crystal & space group & system & method & result \\
\hline
MoWSe4 & #187 & (0001) in-plane biaxial strain of +2.25% & rev-vdW-DF2 & lowest zone-center optical phonon frequency (negative if imaginary) 14.35 cm⁻¹ \\
Hf2CN & #123 & - & DFT (PBEsol) & a 3.217 Å; unit-cell edge length c 4.547 Å; mass density 13.52 g/cm3; mean nearest-neighbour distance 2.273 Å; shortest bond length from N to its first coordination sphere 2.273 Å; distance from nitrogen to the furthest atom in its first coordination sphere 2.275 Å \\
VNbTiN3 & #44 & [100] axis strained uniaxially by +3% & DFT (PBE) & cell volume per atom 9.9 A^3/atom \\
SnVSe4 & #164 & treated as non-magnetic & DFT (LDA) & cell volume per atom 21.2 A^3/atom \\